Rh2O3(II)-type Al2O3, Zr dopant on an Al site, 1-in-16 replacement
functional: r²SCAN+rVV10
remark: doubtful: the cell isn't fully relaxed
substitution energy: 2.11 eV

Ba2CrNbO6 in Fm-3m, Co dopant on a Cr site, 1-in-4 replacement
functional: mBEEF
remark: not the ground state
total spin magnetic moment of the cell: 9 μB
largest atomic spin magnetic moment: 2.836 μB

Li2TeCl6 in P-31m, two-dimensional (2D) nanosheet, 1L nanosheet
functional: vdW-DF3-opt1
m_e*: 1.01 m0

Zr2SnSiTe2 in P-4m2, Hf substituting for Zr, 1 in 8
functional: PET-OMAD-S (machine-learned potential)
substitution energy: 0.43 eV

Rb2KNaPb4Sb4 in Cm
functional: DFT (r2SCAN)
ΔH_f: -0.41 eV per atom

HfPdIn in P-62m
functional: DFT (r2SCAN)
atomic volume: 19.0 Å³ per atom

LaY2ScO6 in Cm, (010)-oriented surface, t_film = 7.4 Å
functional: vdW-DF-C09
remark: doubtful: it includes the strain energy of another functional's geometry
surface energy per unit area: 1.33 J m⁻²

Mg2Zn3S5 in I-4m2, (100) surface, 5.8 Å film
functional: GAM
electron affinity (EA): 3.42 eV